DFT results

the reaction Al(hfac)(CH3)* → Al(hfac)* + CH3* on Rh(100) (hfac: hexafluoroacetylacetonate) was studied in harmonic transition-state theory on r2SCAN+rVV10//rev-vdW-DF2 (remark: the same calculation in rev-vdW-DF2 missed its lab check on barriers), where its base-10 logarithm of the forward reaction rate constant in s⁻¹ at 200 °C equals 5.7, its base-10 logarithm of the forward reaction rate constant in s⁻¹ at 300 °C equals 6.8, its base-10 logarithm of the forward reaction rate constant in s⁻¹ at 400 °C equals 7.5 and its 300 °C reverse rate constant per site at unit coverages, log10(k/s⁻¹) equals 10.0.

the dissociation of adsorbed O3 into adsorbed O2 and O on PF3-precovered Ir(111) (2.9 PF3 per nm²) (A = 1.03 nm²) was studied in harmonic transition-state theory on optB88-vdW//rev-vdW-DF2 (remark: the same calculation in rev-vdW-DF2 missed its lab check on clean surfaces' barriers; a stray imaginary mode, so a lower structure may lie near; an adsorbed state may be short-lived; it may split as it lands; no saddle, as the path falls straight to the products), where its base-10 logarithm of the forward reaction rate constant in s⁻¹ at 200 °C equals 12.3, its base-10 logarithm of the forward reaction rate constant in s⁻¹ at 300 °C equals 12.3 and its base-10 logarithm of the forward reaction rate constant in s⁻¹ at 400 °C equals 12.3.

Within harmonic transition-state theory on optB88-vdW//rev-vdW-DF2, the reaction MoCp(CO)2(NO)* → Mo(cyclo[CCHCHCHCH])(CO)2(NO)* + H* on Mo(321) precovered with 10.8 O per nm² (A = 1.67 nm²) (remark: the same calculation in rev-vdW-DF2 missed its lab check on clean surfaces' barriers; the barrier may be too high, as the path starts above the reactants' lowest state; may be too fast, as any rise to the separated fragments isn't counted) is found to have a base-10 logarithm of the forward reaction rate constant in s⁻¹ at 200 °C of -6.5, a base-10 logarithm of the forward reaction rate constant in s⁻¹ at 300 °C of -3.1, a base-10 logarithm of the forward reaction rate constant in s⁻¹ at 400 °C of -0.7 and a decadic logarithm of the reactive sticking coefficient at 300 °C in the absence of blocking by the layer of 0.0.

Within harmonic transition-state theory on rev-vdW-DF2, Al(CH3)2Cl(ads) → Al(CH3)2(ads) + Cl(ads) on θ-CuAl2(001) (Al termination, I precoverage 6.8 nm⁻²) (A = 1.46 nm²) (remark: this method missed its lab check on clean surfaces' barriers; the saddle has no imaginary mode on a rigid slab; the surface itself rearranges; may be too fast, as any rise to the separated fragments isn't counted) is found to have a base-10 logarithm of the forward reaction rate constant in s⁻¹ at 200 °C of 3.7, a base-10 logarithm of the forward reaction rate constant in s⁻¹ at 300 °C of 5.1 and a base-10 logarithm of the forward reaction rate constant in s⁻¹ at 400 °C of 6.0.

the reaction HI* → H* + I* on Ru(0001) precovered with 1.3 dmpd per nm² (1.59 nm² cell, dmpd: 2,4-dimethylpentadienyl) was studied in harmonic transition-state theory on optB88-vdW//rev-vdW-DF2 (remark: the same calculation in rev-vdW-DF2 missed its lab check on clean surfaces' barriers; an adsorbed state may be short-lived; the saddle is mainly another motion than the bond's breaking), where its base-10 logarithm of the forward reaction rate constant in s⁻¹ at 200 °C equals 10.9, its base-10 logarithm of the forward reaction rate constant in s⁻¹ at 300 °C equals 11.2 and its base-10 logarithm of the forward reaction rate constant in s⁻¹ at 400 °C equals 11.4.

Si2Cl6* → SiCl2SiCl3* + Cl* on Si-terminated C54-TiSi2(111) with preadsorbed C6H6 at 1.7 nm⁻² (A = 1.82 nm²) was studied in harmonic transition-state theory on r2SCAN+rVV10//rev-vdW-DF2 (remark: the same calculation in rev-vdW-DF2 missed its lab check on clean surfaces' barriers; may be too fast, as any rise to the separated fragments isn't counted), where its base-10 logarithm of the forward reaction rate constant in s⁻¹ at 200 °C equals 8.0, its base-10 logarithm of the forward reaction rate constant in s⁻¹ at 300 °C equals 8.8, its base-10 logarithm of the forward reaction rate constant in s⁻¹ at 400 °C equals 9.3 and its decadic logarithm of the reactive sticking coefficient at 300 °C in the absence of blocking by the layer equals -2.8.

Within harmonic transition-state theory on optB88-vdW//rev-vdW-DF2, the reaction Si2Cl6* → SiCl2SiCl3* + Cl* on Si-terminated tetragonal MoSi2(112) precovered with 3.0 (Cp) per nm² (A = 1.65 nm²) (remark: the same calculation in rev-vdW-DF2 missed its lab check on clean surfaces' barriers; the layer rearranges into a higher form than its reference, and a lower one may exist; the search may have missed a lower arrangement of the layer; may be too fast, as any rise to the separated fragments isn't counted) is found to have a base-10 logarithm of the forward reaction rate constant in s⁻¹ at 200 °C of 3.5, a base-10 logarithm of the forward reaction rate constant in s⁻¹ at 300 °C of 5.2, a base-10 logarithm of the forward reaction rate constant in s⁻¹ at 400 °C of 6.3 and a decadic logarithm of the reactive sticking coefficient at 300 °C in the absence of blocking by the layer of -4.7.

the dissociation of Al(N(CH3)2)2(Me-amd)* into Al(N(CH3)2)2* and Me-amd* on Al/Ru-terminated RuAl(110) (Me-amd: N,N'-dimethylacetamidinate) was studied in harmonic transition-state theory on r2SCAN+rVV10//rev-vdW-DF2 (remark: the same calculation in rev-vdW-DF2 missed its lab check on barriers; the slab's lower magnetic state isn't used), where its base-10 logarithm of the forward reaction rate constant in s⁻¹ at 200 °C equals 9.4, its base-10 logarithm of the forward reaction rate constant in s⁻¹ at 300 °C equals 10.2, its base-10 logarithm of the forward reaction rate constant in s⁻¹ at 400 °C equals 10.7, its 300 °C reverse rate constant per site at unit coverages, log10(k/s⁻¹) equals 7.8 and its log10 γ at 300 °C, γ = reaction probability per gas-surface collision equals 0.0.